DFT results

- MnFe2Ni [R-3m], (11-20) surface, 4.9 Å film: PET-OMat-S (machine-learned potential) surface energy σ 2.53 J/m2
- CrIr (101) surface [P4/mmm], 8.6 Å thick layer: vdW-DF3-opt1 surface energy σ 2.78 J/m2
- NbW2Mo3 (010) surface [Cmmm], 19.0 Å thick layer: vdW-DF2 (remark: doubtful: it includes the strain energy of another functional's geometry) surface energy σ 3.46 J/m2
- NiAuSn6 [R-3], (10-10) surface, 5.5 Å film: PET-OMat-S (machine-learned potential) surface energy σ 0.37 J/m2
- K2PbSeTe (010) surface [P2_1/m], 9.0 Å thick layer: DFT-HSE06 surface energy σ 0.13 J/m2
- Nb5Ru6Pd [Immm], (001) surface, 12.7 Å film: r2SCAN+SOC (remark: doubtful: it includes the strain energy of another functional's geometry) surface energy σ 2.62 J/m2
- Hf5VRu4 [P4/mmm], (101) surface, 12.6 Å film: MACE-MPA-0 (machine-learned potential) (remark: not the ground state) surface energy σ 2.59 J/m2
- β-Ge3N4 [P63/m], (0001) surface, 7.7 Å film: LAK (remark: doubtful: it includes the strain energy of another functional's geometry) surface energy σ 2.30 J/m2
- Ba3SnCl2 [Immm], (100) surface, 9.5 Å film: DFT-PBEsol surface energy σ 0.49 J/m2
- cadmium(II) telluride (101) surface [P4_2/mnm], 11.9 Å thick layer: vdW-DF-cx (remark: doubtful: it includes the strain energy of another functional's geometry) surface energy σ 0.33 J/m2
- Ta2WC3 (110) surface [I4/mmm], 8.8 Å thick layer: DFT-HSE06 (remark: doubtful: it includes the strain energy of another functional's geometry) surface energy σ 1.56 J/m2
- PtSnSe (100) surface [Pca2_1], 9.4 Å thick layer: HSEsol+SOC (remark: doubtful: it includes the strain energy of another functional's geometry) surface energy σ 1.12 J/m2
- La3Rh2PtSn3 (10-10) surface [P-62m], 6.5 Å thick layer: vdW-DF2 (remark: doubtful: it includes the strain energy of another functional's geometry) surface energy σ 0.84 J/m2
- Pt5Ge2 (100) surface [C2/c], 10.7 Å thick layer: PET-MAD-S 1.6 (machine-learned potential) (remark: doubtful) surface energy σ 1.18 J/m2
- Ag2GeSSe2 (100) surface [Cmc2_1], 18.2 Å thick layer: PET-OMat-S (machine-learned potential) surface energy σ 0.08 J/m2
- Ti3Te (111) surface [Pm-3m], 7.1 Å thick layer: DFT-HSE06 (remark: doubtful: it includes the strain energy of another functional's geometry) surface energy σ 1.48 J/m2
- Tl2PtCl4Br2 (101) surface [I4/mmm], 17.1 Å thick layer: PET-MAD-S 1.6 (machine-learned potential) surface energy σ 0.09 J/m2
- CsTlF2 (010) surface [C2/m], 8.3 Å thick layer: SevenNet-l3i5+D3(BJ) (machine-learned potential) surface energy σ 0.18 J/m2
- rock-salt cadmium(II) oxide (001) surface, 21.2 Å thick layer: DFT-r2SCAN surface energy σ 0.76 J/m2; vs measured: CdO (Fm-3m): mean surface energy 0.5 J/m² (rough surface enthalpy from heat of dissolution of powder, heat of solution calorimetry)
- K2N2F (010) surface [C2/m], 3.8 Å thick layer: DFT-PBEsol surface energy σ 0.26 J/m2
- Mg2Pd2In3 (100) surface [C2/m], 13.7 Å thick layer: MACE-MPA-0 (machine-learned potential) surface energy σ 0.74 J/m2
- SrW2O6 (010) surface [C2/m], 4.4 Å thick layer: DFT-r2SCAN surface energy σ 1.09 J/m2
- MgMnGe (100) surface [P4/nmm], 3.8 Å thick layer: r2SCAN+rVV10 (remark: doubtful: it includes the strain energy of another functional's geometry) surface energy σ 1.34 J/m2
- KLiCrO4 (100) surface [I-4], 5.5 Å thick layer: DFT-r2SCAN surface energy σ 0.18 J/m2